Computed values

Q: What does r2SCAN+rVV10 give for a neutral copper vacancy defect in Al3Cu2Ba (#191) (36-atom host supercell)?
A: The average DOS within approximately ±0.4 eV of the Fermi level is 0.369 states/eV per atom.

Task: estimate the r2SCAN meta-GGA result for a neutral Zn-on-Au antisite in Ni2AuZn (P4/mmm) (32-atom cell).
Answer: average DOS within approximately ±0.4 eV of the Fermi level 0.750 states/eV per atom, degree of spin polarisation around EF -47.69 %, total spin magnetic moment of the cell 4.58 μ_B and max. atomic spin moment ms 0.348 μ_B

Q: What does HSE06 hybrid DFT give for PdFe15B8 (#44)?
A: The average DOS within approximately ±0.4 eV of the Fermi level is 0.287 states/eV per atom, the degree of spin polarisation around EF is -18.64 % and the max. atomic spin moment ms is 2.925 μ_B.

Task: estimate the HSE06 hybrid DFT result for IrBaO3 (#15).
Answer: average DOS within approximately ±0.4 eV of the Fermi level 0.409 states/eV per atom

Q: What does GGA-PBEsol give for Sn substituting for Sb in MgPd2Sb (Fm-3m) (1 in 8)?
A: The average DOS within approximately ±0.4 eV of the Fermi level is 0.326 states/eV per atom.

Task: estimate the MS-B86bl result for CuTiZr (#129).
Answer: average DOS within approximately ±0.4 eV of the Fermi level 0.905 states/eV per atom

Task: estimate the TM result for Ni4PdTi (#216).
Answer: average DOS within approximately ±0.4 eV of the Fermi level 1.082 states/eV per atom

Q: What does DFT-LDA give for a neutral Ni vacancy in NiAl5 (I4/mcm) (48-atom cell)?
A: The average DOS within approximately ±0.4 eV of the Fermi level is 0.309 states/eV per atom.

Q: What does MS-PBEl give for IrRuLaP2 (#129)?
A: The average DOS within approximately ±0.4 eV of the Fermi level is 0.356 states/eV per atom.

Task: estimate the r2SCAN meta-GGA result for Au3In4Sn2 (P3m1).
Answer: average DOS within approximately ±0.4 eV of the Fermi level 0.329 states/eV per atom

Task: estimate the TM result for AlCo2Mn (#225).
Answer: average DOS within approximately ±0.4 eV of the Fermi level 0.625 states/eV per atom, degree of spin polarisation around EF 68.63 % and max. atomic spin moment ms 2.602 μ_B

Task: estimate the r2SCAN meta-GGA result for YbSb2O4Br (P4/mmm).
Answer: average DOS within approximately ±0.4 eV of the Fermi level 0.266 states/eV per atom